Calculated properties

| formula | case | method | remark | result |
|---|---|---|---|---|
| peracetic acid-mediated oxidation of the Si–H bond of Si(SiH3)(SnH3)(OH)-H (a molecular model of SiGeSn) in water | 3 further explicit waters, etchant at 1 mol/L, multistep oxidation | LC-ωPBE-D3(BJ)/SMD//B3LYP-D4 | this method missed its lab check; the change with temperature is unreliable | decadic logarithm of the Eyring–Polanyi rate per bond in s⁻¹ at 80 °C with etchant at 1 mol dm⁻³ -9.0 |
| aqueous cleavage of the Si-O bond of Si(CH3)(OH)2-OSiH3 (a cluster model of a low-k organosilicate) by NH2OH (by its O) | 3 further explicit waters, etchant at 1 mol/L, associative path | LC-ωPBE-D3(BJ)/SMD//B3LYP-D4 | this method missed its lab check; the change with temperature is unreliable | decadic logarithm of the Eyring–Polanyi rate per bond in s⁻¹ at 80 °C with etchant at 1 mol dm⁻³ -3.6 |
| aqueous-phase rupture of the In–O linkage in In(OH)2(H2O)-OIn(OH)2(H2O), a cluster mimicking In2O3, by HF2⁻ in the presence of NH4⁺ | 3 further explicit waters, etchant at 1 mol/L, its parts already together, a path on which the metal first binds the new group | ωB97M-V/C-PCM//B3LYP-D4 | this method missed its lab check; the change with temperature is unreliable; rough, as its top isn't a saddle; the metal has fewer neighbors than in many solids, so may react far more easily than its film; the metal may hold too few waters; ωB97M-V's barriers on metals are below measured ones; forms with a further bridge, which can be much lower, were left out | log10 of the per-bond transition state theory rate in s⁻¹ at 80 °C with 1 M preformed etchant complex 4.2 |
| the aqueous cleavage of the Ge-Ge bond of Ge(GeH3)2(OH)-GeH3 (a cluster model of germanium) by HF | 3 further explicit waters, etchant at 1 mol/L, direct path with no adduct | r2SCAN-D4/SMD//B3LYP-D4 | this method missed its lab check; the change with temperature is unreliable; ωB97M-V's barriers for Ge and SiGe are far above those from measured etch rates | decadic logarithm of the Eyring–Polanyi rate per bond in s⁻¹ at 80 °C with etchant at 1 mol dm⁻³ -8.0 |
| H2O2-mediated oxidation of the Si–Si bond of SiH(GeH3)(SiH3)-SiH3 (a molecular model of SiGe) in water | 3 further explicit waters, etchant at 1 mol/L, multistep oxidation | ωB97M-V/C-PCM//B3LYP-D4 | this method missed its lab check; the change with temperature is unreliable | decadic logarithm of the Eyring–Polanyi rate per bond in s⁻¹ at 80 °C with etchant at 1 mol dm⁻³ -10.3 |
| aqueous SiCl2(OH)-Cl + OH⁻ reaction (Si-Cl bond broken) | 3 further explicit waters, etchant at 1 mol/L, associative path | DLPNO-CCSD(T)/CBS//B3LYP-D4 plus ωB97M-V/SMD solvation | this method missed its lab check; the change with temperature is unreliable | decadic logarithm of the Eyring–Polanyi rate per bond in s⁻¹ at 80 °C with etchant at 1 mol dm⁻³ 1.0 |
| the aqueous cleavage of the Zn-O bond of Zn(OH)(H2O)2-OGa(OH)2(H2O) (a cluster model of an oxide of In, Ga, Zn or Sn, such as IGZO or ITO) by OH⁻ | 3 further explicit waters, etchant at 1 mol/L, hydrolysis | LC-ωPBE-D3(BJ)/SMD//B3LYP-D4 | this method missed its lab check; the change with temperature is unreliable; the metal has fewer neighbors than in many solids, so may react far more easily than its film; the metal may hold too few waters; ωB97M-V's barriers on metals are below measured ones; forms with a further bridge, which can be much lower, were left out | decadic logarithm of the Eyring–Polanyi rate per bond in s⁻¹ at 80 °C with etchant at 1 mol dm⁻³ 8.6 |
| aqueous-phase Si–H bond scission by HCl in the native silicon oxide model cluster Si(OSiH3)3-H | 3 further explicit waters, etchant at 1 mol/L, its parts already together, direct path with no adduct | ωB97M-V/C-PCM//B3LYP-D4 | this method missed its lab check; the change with temperature is unreliable | log10 of the per-bond transition state theory rate in s⁻¹ at 80 °C with 1 M preformed etchant complex -8.7 |
| Si–O bond cleavage in Si(OSiH3)2(OH)-OSiH3 (a cluster model of SiO2) by aqueous NH2OH attacking through its O atom | 3 further explicit waters, etchant at 1 mol/L, associative path | PBE0-D3(BJ)/SMD//B3LYP-D4 | this method missed its lab check; the change with temperature is unreliable | decadic logarithm of the Eyring–Polanyi rate per bond in s⁻¹ at 80 °C with etchant at 1 mol dm⁻³ -2.2 |
| the aqueous cleavage of the Si-O bond of Si(CH2NH2)(OH)2-OSiH3 (a cluster model of a low-k film or a silane's monolayer) by HF | 3 further explicit waters, etchant at 1 mol/L, associative path | PBE0-D3(BJ)/SMD//B3LYP-D4 | this method missed its lab check; the change with temperature is unreliable | decadic logarithm of the Eyring–Polanyi rate per bond in s⁻¹ at 80 °C with etchant at 1 mol dm⁻³ 4.9 |
| the aqueous cleavage of the Ge-Si bond of Ge(OSiH3)3-SiH3 (a cluster model of SiGe under its native oxide) by OH⁻ | 3 further explicit waters, etchant at 1 mol/L, associative path | r2SCAN-D4/SMD//B3LYP-D4 | this method missed its lab check; the change with temperature is unreliable; ωB97M-V's barriers for Ge and SiGe are far above those from measured etch rates | decadic logarithm of the Eyring–Polanyi rate per bond in s⁻¹ at 80 °C with etchant at 1 mol dm⁻³ -3.2 |
| Ge-Si bond breaking by HF(aq) in SiGe modeled as a GeH2(SiH3)-SiH3 cluster | 3 further explicit waters, etchant at 1 mol/L, direct path with no adduct | PBE0-D3(BJ)/SMD//B3LYP-D4 | this method missed its lab check; the change with temperature is unreliable; ωB97M-V's barriers for Ge and SiGe are far above those from measured etch rates | decadic logarithm of the Eyring–Polanyi rate per bond in s⁻¹ at 80 °C with etchant at 1 mol dm⁻³ -13.8 |
| the aqueous cleavage of the Zr-O bond of ZrF3-OZr(OH)3 (a cluster model of ZrO2) by HF2⁻ | 3 further explicit waters, etchant at 1 mol/L, a path on which the metal first binds the new group | PBE0-D3(BJ)/SMD//B3LYP-D4 | this method missed its lab check; the change with temperature is unreliable; the metal has fewer neighbors than in many solids, so may react far more easily than its film; the metal may hold too few waters; ωB97M-V's barriers on metals are below measured ones; forms with a further bridge, which can be much lower, were left out | decadic logarithm of the Eyring–Polanyi rate per bond in s⁻¹ at 80 °C with etchant at 1 mol dm⁻³ 5.3 |
| aqueous cleavage of the Si-N bond of Si(NH2)2F-NHSiH3 (a cluster model of silicon nitride) by acetic acid | 3 further explicit waters, etchant at 1 mol/L, associative path | ωB97M-V/C-PCM//B3LYP-D4 | this method missed its lab check; the change with temperature is unreliable; probably overstates the barrier, as another protonated group would leave first; ωB97M-V's Si-N barriers are far below those from measured etch rates | decadic logarithm of the Eyring–Polanyi rate per bond in s⁻¹ at 80 °C with etchant at 1 mol dm⁻³ 4.8 |
| aqueous-phase Si–H hydrolysis by H2O in the SiH(SiH3)2-H cluster model of Si | 3 further explicit waters, in pure water, associative path | LC-ωPBE-D3(BJ)/SMD//B3LYP-D4 | this method missed its lab check; the change with temperature is unreliable | log10 of the Eyring rate constant per bond (s⁻¹) in pure water at 80 °C -7.1; log10 of the Eyring rate constant per bond (s⁻¹) in pure water at 160 °C -5.0 |
| the aqueous cleavage of the Ge-Si bond of Ge(GeH3)(SiH3)(OH)-SiH3 (a cluster model of SiGe) by HF2⁻ | 3 further explicit waters, etchant at 1 mol/L, direct path with no adduct | r2SCAN-D4/SMD//B3LYP-D4 | this method missed its lab check; the change with temperature is unreliable; rough, as its top isn't a saddle; ωB97M-V's barriers for Ge and SiGe are far above those from measured etch rates | decadic logarithm of the Eyring–Polanyi rate per bond in s⁻¹ at 80 °C with etchant at 1 mol dm⁻³ -9.8 |
| aqueous cleavage of the Si-Si bond of Si(OH)-Si under the dimer of a nine-atom cage cut from Si(100) and capped with H (a cluster model of silicon) by water | 3 further explicit waters, in pure water, direct path with no adduct | LC-ωPBE-D3(BJ)/SMD//B3LYP-D4 | this method missed its lab check; the change with temperature is unreliable | log10 of the Eyring rate constant per bond (s⁻¹) in pure water at 80 °C -4.3; log10 of the Eyring rate constant per bond (s⁻¹) in pure water at 160 °C -2.7 |
| aqueous Si(OH)2F-H + OH⁻ reaction (Si-H bond broken) | 3 further explicit waters, etchant at 1 mol/L, associative path | LC-ωPBE-D3(BJ)/SMD//B3LYP-D4 | this method missed its lab check; the change with temperature is unreliable | decadic logarithm of the Eyring–Polanyi rate per bond in s⁻¹ at 80 °C with etchant at 1 mol dm⁻³ 5.9 |
| aqueous Si-N scission with OH⁻ as the etching species (Si(NH2)3-N(CH3)SiH3 cluster for SiCN) | 3 further explicit waters, etchant at 1 mol/L, associative path | PBE0-D3(BJ)/SMD//B3LYP-D4 | this method missed its lab check; the change with temperature is unreliable; ωB97M-V's Si-N barriers are far below those from measured etch rates | decadic logarithm of the Eyring–Polanyi rate per bond in s⁻¹ at 80 °C with etchant at 1 mol dm⁻³ 1.2 |
| the aqueous cleavage of the Ge-O bond of GeH2(SiH3)-OH (a cluster model of SiGe) by HCl | 3 further explicit waters, etchant at 1 mol/L, its parts already together, associative path | ωB97M-V/C-PCM//B3LYP-D4 | this method missed its lab check; the change with temperature is unreliable | log10 of the per-bond transition state theory rate in s⁻¹ at 80 °C with 1 M preformed etchant complex 8.2 |
| aqueous cleavage of the Si-H bond of Si(OSiH3)3-H (a cluster model of silicon's native oxide) by water (helped by HF) | 3 further explicit waters, etchant at 1 mol/L, associative path | LC-ωPBE-D3(BJ)/SMD//B3LYP-D4 | this method missed its lab check; the change with temperature is unreliable | decadic logarithm of the Eyring–Polanyi rate per bond in s⁻¹ at 80 °C with etchant at 1 mol dm⁻³ -5.7 |
| the aqueous cleavage of the Si-O bond of SiH2(OH)-OSiH3 (a cluster model of hydrogen silsesquioxane) by F⁻ | 3 further explicit waters, etchant at 1 mol/L, associative path | ωB97M-V/C-PCM//B3LYP-D4 | this method missed its lab check; the change with temperature is unreliable; rough, as its top isn't a saddle | decadic logarithm of the Eyring–Polanyi rate per bond in s⁻¹ at 80 °C with etchant at 1 mol dm⁻³ 2.8 |
| Ti–O bond cleavage by HCl in the titanium silicate cluster model Ti(OH)3-OSi(OH)3 in aqueous solution | 3 further explicit waters, etchant at 1 mol/L, its parts already together, a path on which the metal first binds the new group | ωB97M-V/C-PCM//B3LYP-D4 | this method missed its lab check; the change with temperature is unreliable; the metal has fewer neighbors than in many solids, so may react far more easily than its film; the metal may hold too few waters; ωB97M-V's barriers on metals are below measured ones; forms with a further bridge, which can be much lower, were left out | log10 of the per-bond transition state theory rate in s⁻¹ at 80 °C with 1 M preformed etchant complex 6.3 |
| the aqueous oxidation of the Si-Si bond of Si(OH)F2-SiH3 (a cluster model of silicon) by HO2⁻ | 3 further explicit waters, etchant at 1 mol/L, multistep oxidation | r2SCAN-D4/SMD//B3LYP-D4 | this method missed its lab check; the change with temperature is unreliable | decadic logarithm of the Eyring–Polanyi rate per bond in s⁻¹ at 80 °C with etchant at 1 mol dm⁻³ 8.7 |
| F⁻ pathway for Si–O cleavage of the SiO_xN_y model cluster SiF3-OSi(NH2)3 in water | 3 further explicit waters, etchant at 1 mol/L, associative path | ωB97M-V/C-PCM//B3LYP-D4 | this method missed its lab check; the change with temperature is unreliable | decadic logarithm of the Eyring–Polanyi rate per bond in s⁻¹ at 80 °C with etchant at 1 mol dm⁻³ 4.8 |
| the aqueous cleavage of the Ge-H bond of GeH(GeH3)2-H (a cluster model of germanium) by H2F3⁻ | 3 further explicit waters, etchant at 1 mol/L, direct path with no adduct | ωB97M-V/C-PCM//B3LYP-D4 | this method missed its lab check; the change with temperature is unreliable; ωB97M-V's barriers for Ge and SiGe are far above those from measured etch rates | decadic logarithm of the Eyring–Polanyi rate per bond in s⁻¹ at 80 °C with etchant at 1 mol dm⁻³ -9.7 |
| aqueous reaction In(OH)2(H2O)-OSi(OH)3 + F⁻ (In–O cleavage, In silicate cluster model) | 3 further explicit waters, etchant at 1 mol/L, a path on which the metal first binds the new group | PBE0-D3(BJ)/SMD//B3LYP-D4 | this method missed its lab check; the change with temperature is unreliable; the metal has fewer neighbors than in many solids, so may react far more easily than its film; the metal may hold too few waters; ωB97M-V's barriers on metals are below measured ones; forms with a further bridge, which can be much lower, were left out | decadic logarithm of the Eyring–Polanyi rate per bond in s⁻¹ at 80 °C with etchant at 1 mol dm⁻³ 8.5 |
| Si–N bond cleavage by HF together with H3O⁺ in the silicon nitride cluster model Si(OH)3-NHSiF3 in aqueous solution | 3 further explicit waters, etchant at 1 mol/L, its parts already together, associative path | ωB97M-V/C-PCM//B3LYP-D4 | this method missed its lab check; the change with temperature is unreliable; ωB97M-V's Si-N barriers are far below those from measured etch rates | log10 of the per-bond transition state theory rate in s⁻¹ at 80 °C with 1 M preformed etchant complex 1.6 |
| In-O bond breaking by HBr(aq) in In2O3 modeled as an In(OH)2(H2O)-OIn(OH)2(H2O) cluster | 3 further explicit waters, etchant at 1 mol/L, its parts already together, a path on which the metal first binds the new group | PBE0-D3(BJ)/SMD//B3LYP-D4 | this method missed its lab check; the change with temperature is unreliable; a structure keeps a stray imaginary mode; the metal has fewer neighbors than in many solids, so may react far more easily than its film; the metal may hold too few waters; ωB97M-V's barriers on metals are below measured ones; forms with a further bridge, which can be much lower, were left out | log10 of the per-bond transition state theory rate in s⁻¹ at 80 °C with 1 M preformed etchant complex 8.6 |
| Si-N bond breaking by H3PO4(aq) in SiCN modeled as a Si(OH)3-N(CH3)2 cluster | 3 further explicit waters, etchant at 1 mol/L, associative path | r2SCAN-D4/SMD//B3LYP-D4 | this method missed its lab check; the change with temperature is unreliable; ωB97M-V's Si-N barriers are far below those from measured etch rates | decadic logarithm of the Eyring–Polanyi rate per bond in s⁻¹ at 80 °C with etchant at 1 mol dm⁻³ 8.8; decadic logarithm of the Eyring–Polanyi rate per bond in s⁻¹ at 160 °C with etchant at 1 mol dm⁻³ 9.7 |
| the aqueous cleavage of the Si-O bond of Si(OSiH3)2(CH3)-OSiH3 (a cluster model of a low-k organosilicate) by water (helped by H2SO4) | 3 further explicit waters, etchant at 1 mol/L, its parts already together, associative path | ωB97M-V/C-PCM//B3LYP-D4 | this method missed its lab check; the change with temperature is unreliable | log10 of the per-bond transition state theory rate in s⁻¹ at 80 °C with 1 M preformed etchant complex -1.1; log10 of the per-bond transition state theory rate in s⁻¹ at 160 °C with 1 M preformed etchant complex -0.4 |
| hydrolytic Si–O bond scission of Si(CH3)3-OSi(CH3)3 by H3O⁺ in aqueous acid | 3 further explicit waters, etchant at 1 mol/L, direct path with no adduct | r2SCAN-D4/SMD//B3LYP-D4 | this method missed its lab check; the change with temperature is unreliable; a structure keeps a stray imaginary mode; probably too high, as the hydronium must stay beside the bond | decadic logarithm of the Eyring–Polanyi rate per bond in s⁻¹ at 80 °C with etchant at 1 mol dm⁻³ -2.4; decadic logarithm of the Eyring–Polanyi rate per bond in s⁻¹ at 160 °C with etchant at 1 mol dm⁻³ -1.1 |